First-principles data

[DFT-LDA] ZrTaGa4 [P6/mmm]: density of states N(E) averaged over approximately EF ± 0.2 eV = 0.827 states/eV per atom
[WC] BaPd2Zn5 [Immm]: density of states N(E) averaged over approximately EF ± 0.2 eV = 0.443 states/eV per atom
[DFT (PBEsol)] monoclinic Al3Ga3Sb2PAs3 [Cm]: mh* (harmonic average over directions) = 0.156 m_0
[rev-vdW-DF2] orthorhombic ordered Cd0.5Mg0.5Se [Pmmn] (remark: doubtful): threshold energy for strong absorption (10 per micrometer) = 1.749 eV, extinction coefficient at 589 nm = 0.599
[r2SCAN meta-GGA] monoclinic SnGe5Se5Te [P2/m]: lattice parameter a = 7.042 Å, b = 4.068 Å, unit cell dimension c = 9.955 Å, theoretical density = 5.848 g/cm³, mean NN distance = 2.821 Å, interaxial angle β in the conventional cell = 90.09 °
[optPBE-vdW] orthorhombic Ni2La3Ge2 [Immm]: atomic volume = 24.0 A^3/atom
[HISS] tetragonal Au4NbCd3 [P4/mmm]: calculated bandgap = 0.00 eV
[rVV10] trigonal PtSnZrSe6 [P3m1]: atomic volume = 25.0 A^3/atom
[DFT (PBEsol)] cubic IrNbSr2O6 [Fm-3m]: static dielectric constant κ = 31.1
[HSEsol] rhombohedral GaYO3 [R3c]: calculated smallest direct gap = 5.928 eV, mh* (harmonic average over directions) = 2.245 m_0
[DFT (PBEsol)] Mn2Fe5Ni [Imm2]: atomic volume = 10.1 A^3/atom
[Hartree-Fock] trigonal NiSrSO6 [P312]: calculated bandgap = 11.55 eV
[HLE17] LaAgOSe [P4/nmm] (remark: doubtful): electron effective mass m* = 5.62 m_0
[HSE06 hybrid DFT] trigonal Nb3Ti3CN5 [P3m1]: density of states N(E) averaged over approximately EF ± 0.4 eV = 0.352 states/eV per atom
[evGW@r2SCAN] rhombohedral Bi2PbS4 [R-3m], -1% (0001) biaxial strain: calculated smallest direct gap = 1.323 eV
[HSE06+D3] orthorhombic CIF3 [Cmc2_1], -1.5% (010) biaxial strain: calculated smallest direct gap = 4.646 eV, energy difference ΔE with respect to the unstrained lattice = 0.980 meV/atom, average in-plane stress (tensile positive) = -0.173 GPa